Compound  Symmetry  System  Functional  Remark  Result
wurtzite GaN  P63mc  Be on Ga's site next to a vacancy of Ga, net spin 3 μB at charge -1 and 2 μB at charge -2, in a metastable form at charge -2  DD-r2SCAN  the spin is unsure; the carrier changes its orbital on the way; from an extrapolated curve; such barriers missed their lab check, and real ones can be far lower  classical e⁻ capture barrier (CCD curve crossing, q_initial = -1) 0.46 eV; classical hole-capture energy barrier from the crossing of the configuration-coordinate curves, initial charge -2 1.37 eV
4H-silicon carbide  -  Y_Si, on the quasi-cubic site of Si, net spin 0 μB at charge +1 and 1 μB at charge 0  HSE06  the spin is unsure; may be a broken-symmetry spin state; the carrier changes its orbital on the way; from an extrapolated curve; such barriers missed their lab check, and real ones can be far lower  classical hole-capture energy barrier from the crossing of the configuration-coordinate curves, initial charge 0 0.02 eV
monoclinic zirconium dioxide  P2_1/c, no. 14  N_O, on the O site with 3 Zr neighbours at a mean 2.09 Å, net spin 1 μB at charge 0 and 0 μB at charge -1, in a metastable form at charge -1  HISS  one charge is never the lowest (negative U); such barriers missed their lab check, and real ones can be far lower  classical e⁻ capture barrier (CCD curve crossing, q_initial = 0) 1.01 eV; electron capture barrier from Marcus theory (initial charge state 0) 0.89 eV
zirconium orthosilicate  I4_1/amd, no. 141  Al_Si, net spin 2 μB at charge +1 and 1 μB at charge 0  HSE06  the same atoms are lower as another defect; from an extrapolated curve; such barriers missed their lab check, and real ones can be far lower  classical hole-capture energy barrier from the crossing of the configuration-coordinate curves, initial charge 0 0.17 eV; activation barrier for capture of a hole at charge 0, Marcus model 0.15 eV
aluminum nitride  -  (Ga_Al–Vac_N) defect complex, net spin 0 μB at charge +1 and 1 μB at charge 0  HISS  from an extrapolated curve; such barriers missed their lab check, and real ones can be far lower  classical e⁻ capture barrier (CCD curve crossing, q_initial = +1) 0.32 eV
zinc-blende GaP  F-43m  Pt on Ga's site, net spin 2 μB at charge +1 and 3 μB at charge 0  DD-r2SCAN  the spin is unsure; from an extrapolated curve; such barriers missed their lab check, and real ones can be far lower  classical hole-capture energy barrier from the crossing of the configuration-coordinate curves, initial charge 0 0.13 eV
rhombohedral LAO  -  Mg_Al, net spin 1 μB at charge 0 and 0 μB at charge -1  HISS  from an extrapolated curve; such barriers missed their lab check, and real ones can be far lower  classical hole-capture energy barrier from the crossing of the configuration-coordinate curves, initial charge -1 0.05 eV; activation barrier for capture of a hole at charge -1, Marcus model 0.09 eV
beta-Ga2O3  C2/m  Be on Ga's site next to a vacancy of O, on the Ga site with 4 O neighbours at a mean 1.84 Å and the O site with 3 Ga neighbours at a mean 1.91 Å, net spin 1 μB at charge 0 and 0 μB at charge -1, in a metastable form at charge -1  HISS  one charge is never the lowest (negative U); such barriers missed their lab check, and real ones can be far lower  classical e⁻ capture barrier (CCD curve crossing, q_initial = 0) 0.11 eV
cuprite copper(I) oxide  -  H_i, net spin 0 μB at charge +1 and 1 μB at charge 0, in a metastable form at charge +1  HSE06  such barriers missed their lab check, and real ones can be far lower  classical hole-capture energy barrier from the crossing of the configuration-coordinate curves, initial charge 0 0.12 eV; activation barrier for capture of a hole at charge 0, Marcus model 0.10 eV
quartz (silicon dioxide)  P3_221, no. 154  (C_Si–Ge_Si) defect complex, net spin 0 μB at charge 0 and 1 μB at charge -1  r2SCAN  one charge is never the lowest (negative U); one vibration describes it poorly; such barriers missed their lab check, and real ones can be far lower  classical hole-capture energy barrier from the crossing of the configuration-coordinate curves, initial charge -1 2.27 eV
corundum (aluminum oxide)  -  (Y_Al–Vac_O) defect complex, net spin 1 μB at charge +3 and 0 μB at charge +2  DD-r2SCAN  such barriers missed their lab check, and real ones can be far lower  classical hole-capture energy barrier from the crossing of the configuration-coordinate curves, initial charge +2 0.01 eV; activation barrier for capture of a hole at charge +2, Marcus model 0.02 eV
β-silicon nitride  -  (Vac_Si–H_i) defect complex, net spin 0 μB at charge -1 and 1 μB at charge -2, in a metastable form at charge -1  HISS  one charge is never the lowest (negative U); from an extrapolated curve; such barriers missed their lab check, and real ones can be far lower  classical hole-capture energy barrier from the crossing of the configuration-coordinate curves, initial charge -2 0.42 eV
anatase TiO2  I41/amd  Al on Ti's site, net spin 2 μB at charge +1 and 1 μB at charge 0  HISS  the same atoms are lower as another defect; the carrier changes its orbital on the way; the host also self-traps holes; from an extrapolated curve; such barriers missed their lab check, and real ones can be far lower  classical hole-capture energy barrier from the crossing of the configuration-coordinate curves, initial charge 0 0.02 eV
silicon  -  (B_Si–Pt_Si) defect complex, net spin 1 μB at charge 0 and 0 μB at charge -1  HSE06  from an extrapolated curve; such barriers missed their lab check, and real ones can be far lower  classical e⁻ capture barrier (CCD curve crossing, q_initial = 0) 0.28 eV; classical hole-capture energy barrier from the crossing of the configuration-coordinate curves, initial charge -1 1.82 eV
cubic scandia  Ia-3, no. 206  Vac_O, net spin 1 μB at charge +1 and 0 μB at charge 0  r2SCAN  such barriers missed their lab check, and real ones can be far lower  classical e⁻ capture barrier (CCD curve crossing, q_initial = +1) 0.02 eV; electron capture barrier from Marcus theory (initial charge state +1) 0.01 eV; classical hole-capture energy barrier from the crossing of the configuration-coordinate curves, initial charge 0 2.19 eV; activation barrier for capture of a hole at charge 0, Marcus model 2.36 eV
tetragonal STO  I4/mcm, no. 140  Al_Ti, net spin 2 μB at charge +1 and 1 μB at charge 0  DD-r2SCAN  one charge is never the lowest (negative U); the carrier changes its orbital on the way; depends on the cell's size; may include a distortion of the host itself; from an extrapolated curve; such barriers missed their lab check, and real ones can be far lower  classical e⁻ capture barrier (CCD curve crossing, q_initial = +1) 0.88 eV; electron capture barrier from Marcus theory (initial charge state +1) 0.91 eV; classical hole-capture energy barrier from the crossing of the configuration-coordinate curves, initial charge 0 0.06 eV; activation barrier for capture of a hole at charge 0, Marcus model 0.07 eV
baddeleyite-type hafnia  -  (Lu_Hf–Vac_O) defect complex, on the O site with 3 Hf neighbours at a mean 2.08 Å, net spin 0 μB at charge +1 and 1 μB at charge 0, in a metastable form at charge 0  DD-r2SCAN  from an extrapolated curve; such barriers missed their lab check, and real ones can be far lower  classical e⁻ capture barrier (CCD curve crossing, q_initial = +1) 0.14 eV
cubic boron nitride  -  Vac_N, net spin 0 μB at charge +3 and 1 μB at charge +2  r2SCAN  one charge would lose its carrier to a band; such barriers missed their lab check, and real ones can be far lower  classical hole-capture energy barrier from the crossing of the configuration-coordinate curves, initial charge +2 0.31 eV; activation barrier for capture of a hole at charge +2, Marcus model 0.30 eV
magnesia  -  C_O, net spin 3 μB at charge +1 and 2 μB at charge 0  r2SCAN  the carrier changes its orbital on the way; from an extrapolated curve; such barriers missed their lab check, and real ones can be far lower  classical e⁻ capture barrier (CCD curve crossing, q_initial = +1) 1.54 eV
IGZO  P2/m, no. 10  (Al_Zn–Vac_Ga) defect complex, with its cations ordered, net spin 1 μB at charge +1 and 0 μB at charge 0  DD-r2SCAN  one charge is never the lowest (negative U); such barriers missed their lab check, and real ones can be far lower  classical e⁻ capture barrier (CCD curve crossing, q_initial = +1) 0.01 eV; electron capture barrier from Marcus theory (initial charge state +1) 0.02 eV; activation barrier for capture of a hole at charge 0, Marcus model 0.07 eV
cubic yttria  Ia-3, no. 206  Zn_Y, on the Y site with 6 O neighbours at a mean 2.28 Å, net spin 0 μB at charge -1 and 1 μB at charge -2  r2SCAN  it has rearranged away from the named sites; one charge is never the lowest (negative U); one vibration describes it poorly; one charge would lose its carrier to a band; from an extrapolated curve; such barriers missed their lab check, and real ones can be far lower  classical e⁻ capture barrier (CCD curve crossing, q_initial = -1) 0.53 eV; electron capture barrier from Marcus theory (initial charge state -1) 0.51 eV
bixbyite indium(III) oxide  Ia-3, no. 206  Mn_In, on the In site with 6 O neighbours at a mean 2.19 Å, net spin 3 μB at charge +1 and 4 μB at charge 0, in a metastable form at charge +1  r2SCAN  from an extrapolated curve; such barriers missed their lab check, and real ones can be far lower  classical e⁻ capture barrier (CCD curve crossing, q_initial = +1) 0.20 eV; electron capture barrier from Marcus theory (initial charge state +1) 0.18 eV
rutile SnO2  P42/mnm  Si on Sn's site, net spin 1 μB at charge +1 and 0 μB at charge 0  HISS  the carrier changes its orbital on the way; from an extrapolated curve; such barriers missed their lab check, and real ones can be far lower  classical hole-capture energy barrier from the crossing of the configuration-coordinate curves, initial charge 0 0.02 eV
hexagonal lanthana  P-3m1, no. 164  substitutional vanadium on the lanthanum site, net spin 0 μB at charge +2 and 1 μB at charge +1  HSE06  from an extrapolated curve; such barriers missed their lab check, and real ones can be far lower  classical e⁻ capture barrier (CCD curve crossing, q_initial = +2) 0.33 eV
zircon-type hafnium orthosilicate  -  Zn_Hf, net spin 0 μB at charge 0 and 1 μB at charge -1, in a metastable form at charge -1  HISS  a lower electronic state was found; one charge is never the lowest (negative U); one vibration describes it poorly; from an extrapolated curve; such barriers missed their lab check, and real ones can be far lower  classical e⁻ capture barrier (CCD curve crossing, q_initial = 0) 0.07 eV
HfZrO4  Pc  vacancy of O next to a vacancy of O, on the O site with 2 Hf + 1 Zr neighbours at a mean 2.11 Å and the O site with 2 Hf + 2 Zr neighbours at a mean 2.19 Å, net spin 1 μB at charge -1 and 0 μB at charge -2, in a metastable form at charge -1  HSE06  one charge is never the lowest (negative U); such barriers missed their lab check, and real ones can be far lower  classical e⁻ capture barrier (CCD curve crossing, q_initial = -1) 0.00 eV; electron capture barrier from Marcus theory (initial charge state -1) 0.00 eV
calcium fluoride  Fm-3m, no. 225  Vac_Ca, net spin 1 μB at charge -1 and 0 μB at charge -2  DD-r2SCAN  one vibration describes it poorly; such barriers missed their lab check, and real ones can be far lower  classical e⁻ capture barrier (CCD curve crossing, q_initial = -1) 1.44 eV; electron capture barrier from Marcus theory (initial charge state -1) 2.24 eV; activation barrier for capture of a hole at charge -2, Marcus model 0.02 eV
zinc-blende SiGe  -  (P_Ge–Vac_Si) defect complex, an ordered alloy, net spin 2 μB at charge -1 and 1 μB at charge -2  r2SCAN  the spin is unsure; such barriers missed their lab check, and real ones can be far lower  classical e⁻ capture barrier (CCD curve crossing, q_initial = -1) 0.00 eV; electron capture barrier from Marcus theory (initial charge state -1) 0.00 eV; activation barrier for capture of a hole at charge -2, Marcus model 0.66 eV
aluminum arsenide  -  O_As, net spin 0 μB at charge +1 and 1 μB at charge 0  r2SCAN  such barriers missed their lab check, and real ones can be far lower  classical hole-capture energy barrier from the crossing of the configuration-coordinate curves, initial charge 0 0.29 eV; activation barrier for capture of a hole at charge 0, Marcus model 0.29 eV
germanium  -  (In_Ge–N_Ge) defect complex, net spin 0 μB at charge 0 and 1 μB at charge -1  HISS  depends on the cell's size; from an extrapolated curve; such barriers missed their lab check, and real ones can be far lower  classical e⁻ capture barrier (CCD curve crossing, q_initial = 0) 0.09 eV
gallium(III) arsenide  -  (N_As–Vac_As) defect complex, net spin 1 μB at charge 0 and 0 μB at charge -1, in a metastable form at charge 0  r2SCAN  one charge is never the lowest (negative U); one vibration describes it poorly; such barriers missed their lab check, and real ones can be far lower  classical e⁻ capture barrier (CCD curve crossing, q_initial = 0) 0.01 eV